DFT results

Compound	Symmetry	System	Functional	DOS near E_F (about ±0.4 eV) [states/eV per atom]	Spin polarisation of the electronic states near the Fermi level [%]	Largest atomic spin magnetic moment [μB]
Ag2FeSiS4	Pc	spins parallel	AM05	0.345	-95.00	3.259